DFT results

r²SCAN+D4 gives Cu$_{4}$Zn$_{4}$Al (I4/mmm) (remark: doubtful: it includes the strain energy of another functional's geometry) an E$_{f}$ of -0.08 eV per atom.